Crystal  Space group  System  Theory  Remark  Result
amorphous oxide with a metal composition of In:Ga:Zn = 1:1:4  -  O atom (of those within 4 Å) whose 1s level changes most at an O vacancy (charge 0)  r2SCAN ΔSCF  not checked against measurements; a learned potential made the glass; some sites may ionize in a larger cell; some sites include a lasting rearrangement of the glass  avg. ΔBE(O 1s) (16 sites, vs. mean O BE of the defect-free film) -0.06 eV; lowest O 1s core-level shift among 16 sites, relative to the mean O 1s binding energy of the defect-free film -0.61 eV; maximum ΔEB(O 1s) over 16 sites, referenced to the mean for O in the defect-free film 0.44 eV; 1-standard-deviation spread of the O 1s XPS chemical shift over 16 sites 0.34 eV; mean O 1s binding-energy shift of the 4 sites coordinated by 1 Ga and 3 Zn, referenced to the mean for O in the defect-free film 0.12 eV; O 1s ⟨ΔEb⟩ over the 4 sites with bonds to 4 Zn (zero at the mean O binding energy of the film without defects) -0.07 eV
gallium zinc oxide (amorphous, 2 Ga per 1 Zn)  -  O atom (neighbours Ga at 1.78 Å (which has 4 O), Zn at 1.91 Å (4 O), Zn at 1.93 Å (4 O); 2.27 Å from the defect) at an O vacancy holding one H (charge +1; as H on metal; the missing O was bonded to 2 Ga and 1 Zn; nearest metals Ga at 1.8 Å, Zn at 2.0 Å, Ga at 2.5 Å, Zn at 3.1 Å and Ga at 3.3 Å)  r2SCAN ΔSCF  not checked against measurements; a learned potential made the glass; without the cell's charged background, about 0.2 eV higher per unit of positive charge  O 1s XPS binding energy shift vs. the mean over O atoms in the defect-free film -0.31 eV
C-type yttrium oxide  -  F incorporated on the O sublattice paired with a vacant Y site, charge -2, on the Y site with 6 O at 2.28 Å, atom: O with 3 Y at 2.13 to 2.24 Å, 2.6 Å from the defect  r2SCAN ΔSCF  such values missed their lab check  O 1s binding energy shift with respect to the pristine bulk -1.27 eV; O 1s BE shift due to initial-state effects, relative to the perfect lattice -1.27 eV; final-state relaxation contribution to the O 1s BE shift from the perfect-lattice value 0.00 eV
amorphous Al2O3 between Ru(0001) electrodes  -  O atom (bonded to 4 Al at 1.91 to 1.98 Å; 4.7 Å into the amorphous Al2O3 from the electrode's outer plane) in a stack  LAK ΔSCF on r2SCAN geometries  atoms' shifts narrowly missed their lab check; one small model of the interface; the stack has a lower, rebuilt form; the shift's zero is unsure by a few tenths of an eV  ΔEB(O 1s) relative to the a-Al2O3 average taken 3–5.5 Å from the metal electrode 0.39 eV
indium gallium oxide (amorphous, 3 In per 1 Ga)  -  O atom (neighbours In at 2.12 Å (which has 5 O), In at 2.17 Å (6 O), In at 2.17 Å (5 O)), defect-free, melt-quenched sample 3  r2SCAN ΔSCF  not checked against measurements; a learned potential made the glass  O 1s XPS binding energy shift vs. the mean over O atoms in the defect-free film -0.04 eV
monoclinic ZrO2(010) between TiN(001) electrodes with 5.5 more O per nm²  -  added O atom (bonded to 1 Ti at 1.76 Å and 1 Zr at 2.00 Å with an angle of 135°; 1.8 Å into the monoclinic ZrO2(010) from the electrode's outer plane) at interstitial O (1.8 Å into the monoclinic ZrO2(010) from the electrode's outer plane) in a stack  PBEsol ΔSCF on r2SCAN geometries  atoms' shifts narrowly missed their lab check; one small model of the interface; includes a wider rearrangement of the stack; the shift's zero is unsure by a few tenths of an eV  ΔEB(O 1s) with respect to the mean EB 3 to 5.5 Å from the metal in monoclinic ZrO2(010) without the defect -1.10 eV; initial-state component of the O 1s CLS vs. the mean line in pristine m-ZrO2(010) at 3–5.5 Å from the metal -0.52 eV; final-state (screening) component of the O 1s binding-energy shift with respect to the mean peak position 3–5.5 Å from the metal in monoclinic ZrO2(010) without the defect -0.58 eV
orthorhombic Hf0.5Zr0.5O2(100)/amorphous Al2O3 stack  -  O atom (bonded to 2 Hf at 2.03 to 2.17 Å and 1 Zr at 2.12 Å; 5.8 Å into the orthorhombic Hf0.5Zr0.5O2 from the interface) in a stack  r2SCAN ΔSCF on HSE06 geometries  atoms' shifts narrowly missed their lab check; one small model of the interface; the alloy is an ordered stand-in  O 1s BE shift (vs. mean line inside orthorhombic Hf0.5Zr0.5O2) -0.17 eV
Si2N2O  Cmc21  interstitial H, charge -1, atom: O with 2 Si at 1.61 to 1.66 Å, 2.2 Å from the defect  PBEsol ΔSCF on r2SCAN geometries  such values missed their lab check  O 1s binding energy shift with respect to the pristine bulk -1.42 eV
amorphous oxide with a metal composition of In:Ga:Zn = 3:1:1  -  O atom (of those within 4 Å) whose 1s level changes most at an O vacancy (charge 0)  HSE06 ΔSCF on r2SCAN geometries  not checked against measurements; a learned potential made the glass; some sites may ionize in a larger cell; some sites include a lasting rearrangement of the glass  avg. ΔBE(O 1s) (16 sites, vs. mean O BE of the defect-free film) 0.15 eV; lowest O 1s core-level shift among 16 sites, relative to the mean O 1s binding energy of the defect-free film -0.56 eV; maximum ΔEB(O 1s) over 16 sites, referenced to the mean for O in the defect-free film 0.78 eV; 1-standard-deviation spread of the O 1s XPS chemical shift over 16 sites 0.42 eV; O 1s ⟨ΔEb⟩ over the 3 sites with bonds to 3 In (zero at the mean O binding energy of the film without defects) -0.40 eV; mean O 1s binding-energy shift of the 3 sites coordinated by 3 In and 1 Ga, referenced to the mean for O in the defect-free film 0.55 eV
quartz-type germanium dioxide  -  F incorporated on the O sublattice, charge +1, atom: O with 2 Ge at 1.72 to 1.78 Å, 2.8 Å from the defect  r2SCAN ΔSCF  such values missed their lab check  O 1s binding energy shift with respect to the pristine bulk 1.13 eV; O 1s BE shift due to initial-state effects, relative to the perfect lattice 1.15 eV; final-state relaxation contribution to the O 1s BE shift from the perfect-lattice value -0.02 eV
InGaZnO4 (amorphous, low density, 4.75 g/cm³)  -  O atom (neighbours Ga at 1.92 Å (which has 3 O), Zn at 2.09 Å (4 O), In at 2.22 Å (4 O), In at 2.25 Å (5 O); 2.49 Å from the defect) at an O vacancy holding one H (charge +1; as H on metal; the missing O was bonded to 2 In and 1 Ga; nearest metals Ga at 1.7 Å, In at 2.0 Å, In at 2.4 Å, Ga at 3.3 Å and Zn at 3.8 Å)  r2SCAN ΔSCF  not checked against measurements; a learned potential made the glass; without the cell's charged background, about 0.2 eV higher per unit of positive charge  O 1s XPS binding energy shift vs. the mean over O atoms in the defect-free film 0.57 eV
monoclinic zirconia  P21/c  Cl incorporated on the O sublattice paired with interstitial H, charge 0, on the O site with 3 Zr at 2.05 to 2.16 Å, atom: O with 4 Zr at 2.05 to 2.29 Å, 4.2 Å from the defect  r2SCAN ΔSCF  such values missed their lab check  oxygen 1s core-electron binding energy minus its value at the same site in the defect-free lattice 0.31 eV; ΔEB(O 1s) relative to the perfect-crystal O site average 0.53 eV; initial-state term of ΔEB(O 1s) (defective minus perfect crystal, same site) 0.29 eV; screening contribution to the O 1s binding-energy shift with respect to the corresponding site in the pristine crystal 0.02 eV
1L MoS2 covered by amorphous HfO2  -  O atom (bonded to 1 H at 0.98 Å and 2 Hf at 2.11 to 2.12 Å; bonded to the added H; 6.4 Å into the amorphous HfO2 from the interface) at interstitial H (charge +1; 5.9 Å into the amorphous HfO2 from the interface) in a stack  HSE06 ΔSCF on HSE06+D3(BJ) geometries  atoms' shifts narrowly missed their lab check; one small model of the interface  ΔEB(O 1s) referenced to the average line position inside the a-HfO2 layer without the defect 1.68 eV
bare Rh(111) surface  -  O atom (bonded to Ru, and to 3 Rh of the surface) of intact adsorbed RuO4, adsorbed at a surface density of 1.01 × 10¹⁴ per cm²  RPBE ΔSCF on r2SCAN+rVV10 geometries  not checked against measurements; partly dissociated, with a bond stretched by over 18%; at best metastable, as a reacted form is lower  O 1s BE shift (after adding the work function of the surface without adsorbates, reference: O attached to Ru in RuO4 vapor) -4.36 eV
gallium zinc oxide (amorphous, 1 Ga per 2 Zn)  -  O atom (of a hydroxyl; neighbours Zn at 2.03 Å (which has 4 O), Zn at 2.12 Å (4 O), Zn at 2.13 Å (4 O); H at 0.972 Å; 0.97 Å from the defect) at interstitial H (charge +1; as a hydroxyl; nearest metals Zn at 2.5 Å, Zn at 2.5 Å, Zn at 2.5 Å, Zn at 2.9 Å and Ga at 2.9 Å)  LAK ΔSCF on r2SCAN geometries  a learned potential made the glass; without the cell's charged background, about 0.2 eV higher per unit of positive charge  O 1s XPS binding energy shift vs. the mean over O atoms in the defect-free film 1.78 eV
alpha-quartz silica  P3221  Ir incorporated on the Si sublattice, charge +1, atom: O with 1 Si at 1.69 Å and 1 Ir at 1.81 Å, 1.8 Å from the defect  r2SCAN ΔSCF  such values missed their lab check  O 1s binding energy shift with respect to the pristine bulk 1.41 eV; O 1s BE shift due to initial-state effects, relative to the perfect lattice 3.16 eV; final-state relaxation contribution to the O 1s BE shift from the perfect-lattice value -1.75 eV